- Y3C2I (space group P-3m1), N_C defect, substitution level 1/8: r2SCAN meta-GGA ΔE_sub -2.51 eV
- 2H-ZnS, N_S defect, substitution level 1/18: DFT-LDA (remark: doubtful: it includes the strain energy of another functional's geometry) ΔE_sub 2.78 eV
- MgVAs2 (space group P63/mmc), Ag_Mg defect, substitution level 1/8: GGA-PBE ΔE_sub 1.68 eV
- Pd2Ni2SiGe3 (space group Pm), Al_Si defect, substitution level 1/4: GGA-PBEsol ΔE_sub -0.25 eV
- NiAl2 (space group P-3m1), Sn_Al defect, substitution level 1/18: DFT-LDA ΔE_sub 1.14 eV
- Ge7Si5 (space group P3m1), Al_Si defect (site 2 of 5), substitution level 1/15: TPSS (remark: doubtful: it includes the strain energy of another functional's geometry) ΔE_sub 0.26 eV
- Ga3AlP2As2 (space group P1), Cd_Al defect, substitution level 1/4: GGA-PBE ΔE_sub 1.63 eV
- Co8GeSi7 (space group R3), Fe_Co defect (site 4 of 4), substitution level 1/16: GGA-PBEsol ΔE_sub 0.29 eV
- TaMo (space group Cmmm), W_Ta defect, substitution level 1/16: r2SCAN meta-GGA (remark: doubtful: it includes the strain energy of another functional's geometry) ΔE_sub -0.05 eV
- WNbSe2Te2 (space group P3m1), Ta substituting for Nb, 1 in 4: optB88-vdW (remark: doubtful: it includes the strain energy of another functional's geometry) ΔE_sub 0.31 eV
- Ga2BP3 (space group Cc), S_P defect (site 2 of 3), substitution level 1/18: PBEsol+D3 (remark: doubtful: it includes the strain energy of another functional's geometry) ΔE_sub 0.25 eV
- SnGe3C4 (space group Pm), Li_Ge defect (site 1 of 3), substitution level 1/12: r2SCAN meta-GGA ΔE_sub 0.84 eV